Calculated properties

formula	symmetry	case	method	mixing energy [meV/atom]	interaction parameter [eV per shared site]	density [g/cm³]	volume above Vegard's law [%]
Ta$_{1-x}$Mo$_{x}$ (x = 0.75)	#229	randomly mixed alloy	r²SCAN	-106.4	-0.567	12.05	-0.4